Calculated properties

[DFT-r2SCAN] Ti3Ge in Pm-3n, cubic: normalized volume derivative of the magnetic moment, (V/M)(dM/dV) = 1.51, bulk modulus under hydrostatic loading = 129 GPa
[DFT-r2SCAN] Sr3RhTi2O9 in P-3m1, trigonal: normalized volume derivative of the magnetic moment, (V/M)(dM/dV) = 0.17, bulk modulus under hydrostatic loading = 188 GPa
[DFT-r2SCAN] ScFeGa5 in P4/mmm: normalized volume derivative of the magnetic moment, (V/M)(dM/dV) = 1.61, bulk modulus under hydrostatic loading = 90.4 GPa
[DFT-r2SCAN] Gd2MgGe2 in P4/mbm, tetragonal: normalized volume derivative of the magnetic moment, (V/M)(dM/dV) = 0.04, bulk modulus under hydrostatic loading = 74.4 GPa
[DFT-r2SCAN] NbFe4Pt in F-43m, cubic: normalized volume derivative of the magnetic moment, (V/M)(dM/dV) = 0.88, bulk modulus under hydrostatic loading = 199 GPa
[DFT-r2SCAN] BaPdRuO6 in P312: normalized volume derivative of the magnetic moment, (V/M)(dM/dV) = 0.04, bulk modulus under hydrostatic loading = 87.6 GPa
[DFT-r2SCAN] Sc12In3Sn in P4/mmm, tetragonal: normalized volume derivative of the magnetic moment, (V/M)(dM/dV) = 0.19, bulk modulus under hydrostatic loading = 66.4 GPa
[r2SCAN+rVV10] MnAsS4 in C2/m, monoclinic: normalized volume derivative of the magnetic moment, (V/M)(dM/dV) = 0.34, bulk modulus under hydrostatic loading = 29.9 GPa
[r2SCAN+rVV10] Ba2ScAg3Bi4 in P-4m2, tetragonal: normalized volume derivative of the magnetic moment, (V/M)(dM/dV) = -2.42, bulk modulus under hydrostatic loading = 48.7 GPa
[DFT-r2SCAN] YV2Ir2 in I4/mmm, tetragonal: normalized volume derivative of the magnetic moment, (V/M)(dM/dV) = 6.66, bulk modulus under hydrostatic loading = 172 GPa
[r2SCAN+rVV10] La5Sn2Te2 in Cmce: normalized volume derivative of the magnetic moment, (V/M)(dM/dV) = 2.63, bulk modulus under hydrostatic loading = 53.2 GPa
[r2SCAN+U] CoCr3(PO4)6 in P1, triclinic: normalized volume derivative of the magnetic moment, (V/M)(dM/dV) = 0.77, bulk modulus under hydrostatic loading = 59.8 GPa
[DFT-r2SCAN] Cr3CoRh4 in I4/mmm, tetragonal: normalized volume derivative of the magnetic moment, (V/M)(dM/dV) = 1.34, bulk modulus under hydrostatic loading = 193 GPa
[DFT-r2SCAN] ZrTiAg4 in P4/mmm, tetragonal: normalized volume derivative of the magnetic moment, (V/M)(dM/dV) = 1.43, bulk modulus under hydrostatic loading = 117 GPa
[DFT-r2SCAN] Eu2VO4(SO4) in I-4m2: normalized volume derivative of the magnetic moment, (V/M)(dM/dV) = 0.02, bulk modulus under hydrostatic loading = 94.4 GPa
[DFT-r2SCAN] Fe4GaGe3 in R3, rhombohedral: normalized volume derivative of the magnetic moment, (V/M)(dM/dV) = 1.39, bulk modulus under hydrostatic loading = 117 GPa